First-principles data

At the r²SCAN level, Cu$_{2}$F$_{6}$Ti (space group P-31m, trigonal) shows a ρ$_{calc}$ of 4.542 g/cm^3, a mean nearest-neighbour (NN) spacing of 1.963 Å, a unit-cell parameter a of 5.081 Å, a c-axis length of 4.725 Å and an average Cu-site bond length (6 nearest neighbors) of 2.170 Å.